r²SCAN+rVV10 run on bare β-Si3N4(0001), reaction SiH3* → SiH2* + H* (further dissociation; following SiH3(NiPr2) → SiH3* + NiPr2*; the grafted Si is bonded to one N of the surface), periodic cell with a 1.50 nm² cross section finished: dipole change Δp along the outward normal, adsorbed products vs. surface before the step = -0.33 e Å